Simulation summary

Compound	Symmetry	Case	Method	Remark	Result
the gas-phase dissociative electron attachment e⁻ + AlClBr → AlCl⁻ + Br	-	-	r2SCAN-D4//ωB97X-D3(BJ)	not checked against measurements	thermochemical threshold energy at 0 K 2.37 eV
gas-phase reaction Rh(CH2CHCH2)3 → Rh(CH2CHCH2)2 + CH2CHCH2	-	-	rev-vdW-DF2//PBE0-D3(BJ)	not checked against measurements	reaction enthalpy at 298 K 233.7 kJ/mol
Cl_O in a-InGaZnO₄	-	at an O site originally bonded to Ga at 1.82 Å, Zn at 2.01 Å, In at 2.11 Å	HSE06 (relaxed in HSE06)	a learned potential made the glass; not checked against measurements; one site in one model	reaction energy of filling the O vacancy (negative if favourable) (from ½Cl2, charge 0 when empty and +1 when filled, Fermi level at the conduction band minimum) -1.54 eV; reaction energy of filling the O vacancy (negative if favourable) (from ½Cl2, charge +2 when empty and +1 when filled, Fermi level at the conduction band minimum) -2.07 eV
the aqueous cleavage of the Si-O bond of SiF3-OSO2OH (a cluster model of SiO2 in sulfuric acid) by OH⁻	-	3 further explicit waters, etchant at 1 mol/L, associative path	ωB97M-V/SMD//B3LYP-D4	this method missed its lab check	Gibbs energy of the reactant complex relative to the separated reactants (25 °C) -138.3 kJ/mol; Gibbs energy of the first intermediate relative to the separated reactants (adduct, 25 °C) -166.7 kJ/mol; Gibbs energy of the second transition state relative to the separated reactants (H transfer, 25 °C) -153.1 kJ/mol; Gibbs energy of the second intermediate relative to the separated reactants (adduct, 25 °C) -178.1 kJ/mol; Gibbs energy of the third transition state relative to the separated reactants (Si-O breaks, 25 °C) -156.9 kJ/mol; Gibbs energy of the product complex relative to the separated reactants (25 °C) -179.4 kJ/mol
tetragonal P42/nmc ZrO₂ with Ga and Ta substituting 6.25% and 6.25% of the cations, respectively	-	stress-free, one quasi-random Zr28Ga2Ta2O64 cell	r2SCAN+rVV10	-	effective coordination number of O 3.0; mean bond length of O 2.108 Å
Cl substituting for Al at the Σ9 (221)[1-10] symmetric tilt grain boundary in CsCl-type RuAl	-	solute replacing Al at 2.6 Å from the GB plane, coverage of 1 atom per 0.80 nm²	r²SCAN	not checked against measurements	segregation energy from a substitutional site in bulk RuAl (negative if bound) -0.82 eV
aqueous cleavage of the Si-O bond of SiF3-OAs(OH)2 (a cluster model of arsenic-doped oxide) by acid hydrolysis with H3O⁺	-	3 further explicit waters, etchant at 1 mol/L, associative path	ωB97M-V/C-PCM//B3LYP-D4	this method missed its lab check; probably too high, as the hydronium must stay beside the bond	Gibbs energy barrier at 25 °C (largest rise from the reactants or any minimum reached first) 73.3 kJ/mol; log10 of the Eyring rate per bond in s⁻¹ (25 °C, 1 mol/L of etchant) 0.0
a-Al₂O₃ (7.2 OH/nm²)	-	inhibitor layer of phenol (bound by phenol + OH* → C6H5O* + H2O), 1.11 nm² cell	ωB97M-V//r2SCAN+rVV10	r2SCAN+rVV10 missed its lab check on layers' densities and losses; one patch of a glass that a learned potential made; the slab has a lower form	reaction energy per added molecule (from 0 to 0.9 per nm²) -0.66 eV; reaction energy per added molecule (from 0.9 to 1.8 per nm²) -0.50 eV; reaction energy per added molecule (from 1.8 to 2.7 per nm²) -0.45 eV; reaction energy per added molecule (from 2.7 to 3.6 per nm²) -0.39 eV; reaction energy per added molecule (from 3.6 to 4.5 per nm²) 0.27 eV
electron-induced heterolytic cleavage AlH₂F → AlHF⁺ + H⁻ in the gas phase	-	-	PBE0-D3(BJ)//ωB97X-D3(BJ)	not checked against measurements	thermochemical threshold energy at 0 K 10.65 eV
gaseous WHCl3	-	name: trichlorohydridotungsten	ωB97M-V//ωB97X-D3(BJ)	not checked against measurements	vertical ionization energy 8.54 eV; adiabatic ionization energy 8.32 eV; vertical electron affinity 1.43 eV; adiabatic electron affinity 1.94 eV; anion vertical detachment energy 2.61 eV
reactant complex of the gas-phase protolysis MoOF4 + HN(CH3)2 → MoO(N(CH3)2)F3 + HF	-	singlet	ωB97X-D3(BJ)	-	Mo-F distance (bond that the reaction breaks) 1.86 Å; Mo-F Mayer bond order (bond that the reaction breaks) 0.88; H-N distance (bond that the reaction breaks) 1.02 Å; H-N Mayer bond order (bond that the reaction breaks) 0.95; Mo-N distance (bond that the reaction forms) 2.42 Å; Mo-N Mayer bond order (bond that the reaction forms) 0.36
NH₂/OH/NH-terminated a-Si₂N₂O (1.7, 3.4 and 3.4 groups/nm², respectively)	-	etch step (*NH)2(*O)Si(OH) + H2O(g) → (*NH)(*O)Si(OH)2 + *NH2 (H2O breaking the Si-N back bond), at the Si that starts bonded to O at 1.62, O at 1.66, N at 1.70 and N at 1.73 Å, whose 1.73 Å bond breaks, 1.18 nm² cell	RPBE//r2SCAN+rVV10	not checked against measurements; its edge-sharing tetrahedra may be unusually reactive; one patch of a glass that a learned potential made; one site of one small amorphous model; the surface is metastable, as it has a lower form	reaction energy (from the separated reactants to the product) -0.12 eV
Si(001)-2×1 with H background coverage around the reaction site and one C surface atom at the nearest like site not bonded to that site	-	reaction Cl* + H* → HCl(g) (recombinative desorption) at the two atoms of one dimer (Si-Cl and Si-H), 2.36 nm² cell	HSE06-D3(BJ)//r2SCAN+rVV10 with a CCSD(T) cluster correction	not checked against measurements	reaction energy (to the separated products) 2.93 eV; reaction energy (to the adsorbed products, before desorption) 2.76 eV; desorption energy of the gaseous product 0.18 eV
a free-standing (0001) film of 4 cation layers cut from wurtzite (P63mc) AlN	-	2×2 cell, with 3 × (F⁻ added on the positive face and H⁺ added on the negative face) per 33 Å² cell	r2SCAN+rVV10	not checked against measurements	polar displacement in the film's middle as a share of the bulk's (along the bulk's direction) 104 %; polar displacement of the cations relative to the anions in the film's middle (in-plane magnitude) 0.002 Å; polar displacement of the cations relative to the anions in the film's middle (toward the positive face) 0.611 Å
PtAl	No. 198	disorder due to antisite defects, long-range order parameter 0.75, where 1 is ordered and 0 random	PBEsol	-	density 12.4 g/cm³; volume change from the perfect crystal with as many sites (uncertain by 0.5 points or more) 2.9 %
monoclinic HfO2(010) between W(110) electrodes with 5.6 more O per nm²	-	W atom (bonded to 2 O at 2.11 to 2.18 Å and 7 W at 2.64 to 3.23 Å; in the electrode's outer plane) in a stack	r2SCAN ΔSCF	atoms' shifts narrowly missed their lab check; one small model of the interface	core-level W 4f7/2 binding energy (from the Fermi level, calibrated to one measured line) 31.31 eV; core-level W 4f binding-energy shift (relative to the mean line inside the electrode) 0.22 eV
rutile TiO2 with 2 In for Ti and 2 Sb for Ti in 8 formula units	-	lowest arrangement found, stress-free, space group Cm, the ideal rutile cell's axes a ≤ b, single domain at 0 K and fixed strain	PBEsol	the same calculation in r2SCAN+rVV10 missed its lab check; functionals disagree on whether it's polar; seems to include a switch that may be irreversible; the cell is polar, so this may be a frozen ferroelectric's response; undoped rutile TiO2 comes out much too soft	permittivity between fields of ±1 MV/cm (along c) 266; polarization induced by 1 MV/cm (along c, in the stiffer sense) 8.61 μC/cm²; energy density stored at 1 MV/cm (along c, in the stiffer sense) 2.94 J/cm³; polarization induced by 1 MV/cm (along c, in the softer sense) 38.38 μC/cm²; energy density stored at 1 MV/cm (along c, in the softer sense) 2.99 J/cm³
α-AlF3	R-3c	interstitial Ta	r2SCAN with HSE06 band edges	a lower state may be missing; spin-orbit coupling matters here, and is left out; less sure for a partly filled d or f shell; a charge may not be stable; the host's gap may be too narrow	transition level above valence band (0/-1) 9.27 eV; transition level below conduction band (0/-1) 1.25 eV; transition level above valence band (-1/-2) 9.28 eV; transition level below conduction band (-1/-2) 1.23 eV
otherwise H-terminated Si(001)-(2×1)	-	reaction C2H2(g) → C2H2* (addition to dangling bonds; one C atom bonds to each site) at the two atoms of one dimer (bare Ge and bare Ge), 2.36 nm² cell	transition-state theory on r2SCAN+rVV10	this method missed its lab check on barriers	log10 of the rate of crossing the barrier in s⁻¹ (from the gas at 1 Torr, per free site, 400 °C) 4.7; log10 of the rate of crossing the barrier in s⁻¹ (from the gas at 1 Torr, per free site, 600 °C) 4.3; log10 of the rate of crossing the barrier in s⁻¹ (from the gas at 1 Torr, per free site, 800 °C) 4.1; log10 of the rate of crossing the barrier in s⁻¹ (from the gas at 1 Torr, per free site, 1000 °C) 4.0; log10 of the rate constant of crossing the barrier in s⁻¹ (from the adsorbed state, 400 °C) 10.5; log10 of the rate constant of crossing the barrier in s⁻¹ (from the adsorbed state, 600 °C) 10.8
a-HfO₂ (6.7 OH/nm²)	-	F atom (in C5HF6O2; bonded to C; one of 6 alike) of reacted hexafluoroacetylacetone (enol) (split into C5HF6O2 (on Hf) and H (on O)), coverage 0.84 per nm²	r2SCAN+rVV10	one small patch, and a learned potential made the glass; other products may be lower	bond length F-C 1.35 Å; height above the adsorbate-free surface's top heavy atom 0.5 Å
boron at the coherent Rh(111)//Ru(0001) interphase boundary	-	one solute atom per 0.75 nm², matched at 1:1 surface cells, rotated by 0°, Ru strained by -0.6% and -0.6%	r²SCAN	not checked against measurements; an idealized interface, with no sites tried inside the Ru; the host has moments that may be an artifact; the conductor would break within itself first	free-surface segregation energy from an interstitial site in bulk Rh (negative if bound) (solute on the Ru fracture surface) 0.08 eV
the gas-phase dissociative ionization e⁻ + GeFI2 → GeFI + I⁺ + 2 e⁻	-	-	ωB97M-V//ωB97X-D3(BJ)	not checked against measurements	thermochemical threshold energy at 0 K 11.04 eV
Pd₃In	No. 221	(001) top surface, current in that plane and perpendicular to [100], single crystal with fully diffuse surfaces	r2SCAN + a Boltzmann size-effect model	not checked against measurements; its bulk resistivity comes from a calculation that missed its lab check	square-wire resistivity at 295 K (5 nm wide) 32.2 μΩ cm; square-wire resistivity at 295 K (10 nm wide) 21.4 μΩ cm; square-wire resistivity at 295 K (20 nm wide) 15.7 μΩ cm
aqueous-phase [Al(SO₃)(H₂O)₅]+	-	octahedral, singlet, ligand bound by 1 O; ligand, in any protonation state: sulfite	ωB97M-V/SMD//B3LYP-D4 with 12 explicit outer waters	-	total intrinsic atomic orbital charge on the outer waters 0.50 e
isolated neutral H–Mn atom pair	-	lowest electronic state found, relative to the separate atoms	scalar-relativistic Hartree-Fock	not checked against measurements	interaction energy (0.05 Å apart) 5049.8 eV; interaction energy (0.07 Å apart) 3206.0 eV; interaction energy (0.1 Å apart) 1904.9 eV; interaction energy (0.125 Å apart) 1348.3 eV; interaction energy (0.15 Å apart) 1004.8 eV; interaction energy (0.2 Å apart) 610.8 eV
otherwise H-terminated Ge(001)-(2×1)	-	reaction Si2H6(g) → SiH3* + SiH3* (dissociative adsorption) at the two atoms of one dimer (bare Ge and bare Ge), 2.56 nm² cell	HSE06-D3(BJ)//r2SCAN+rVV10	not checked against measurements	adsorption energy before reaction (negative if bound) -0.58 eV; reaction energy (from the separated reactants to the product) -2.29 eV
LiAg2Ge	Fm-3m	r2SCAN structure	PBEsol + Boltzmann transport with a constant mean free path	the same calculation in r2SCAN missed its lab check	apparent carrier density from the size of the mean Hall coefficient at 295 K 2.96 ×10²² cm⁻³; Hall mobility at 295 K per nm of mean free path 1.75 cm²/(V s)
polar orthorhombic (Pca21) Hf0.5Zr0.5O2 with Ca on 6.25% of the cation sites and Nb on 12.5% of the cation sites	-	stress-free, one quasi-random Hf13Zr13Nb4Ca2O64 cell, lowest unconstrained path found for polarization reversal in 32 formula units	LDA	not checked against measurements	switching barrier 30.5 meV per formula unit
gaseous Rh(Me-amd)2	-	name: bis(N,N'-dimethylacetamidinato)rhodium	ωB97M-V without VV10//ωB97X-D3(BJ)	-	dipole moment 0.05 D
adsorbed H₂ on rutile TiO₂(110) after chlorination to 2.6 terminal plus 2.6 bridging Cl per nm²	-	coverage 0.87 per nm², intact	r2SCAN+rVV10	-	net Bader charge on the adsorbate 0.02 e; vacuum level shift on adsorption -0.07 eV
TiO₂ in the rutile structure	-	(100) film strained 25% of the way to the lattice of MoO2, space group Pnnm, the ideal rutile cell's axes, single domain at 0 K and fixed strain	LDA	the same calculation in r2SCAN+rVV10 missed its lab check; undoped rutile TiO2 comes out much too soft	permittivity between fields of ±1 MV/cm (normal to the film) 144; polarization induced by 1 MV/cm (normal to the film) 12.69 μC/cm²; energy density stored at 1 MV/cm (normal to the film) 6.08 J/cm³
bulk crystalline MgO	Fm-3m	etch reaction MgO(s) + 2 HCl(g) + PMe3(g) → MgCl2(PMe3)(g) + H2O(g)	HSE06-D3(BJ)//r2SCAN+rVV10	only r2SCAN+rVV10 has a lab check's verdict	overall reaction energy per atom removed 0.42 eV